DFT results

C at the (10-11)[1-210] symmetric tilt grain boundary of hcp Ru, substituted for the most compressed Ru atom, one solute atom per 0.66 nm² of grain boundary
functional: DFT (r2SCAN)
remark: this method missed its lab check
segregation energy relative to an interstitial site in bulk Ru (negative = favorable segregation): 0.94 eV

O at the coincidence interface of Ru(0001) with Ti-terminated TiN(111), one solute atom per 1.01 nm², matched at 16:13 surface cells, rotated by 13.9°, TiN strained by 0.3% and 0.3%
functional: DFT-PBEsol
remark: not checked against measurements; an idealized interface, with no sites tried inside the TiN
ΔE<sub>seg</sub> for the lowest-energy segregation site, bulk Ru interstitial reference (negative = attractive): -3.73 eV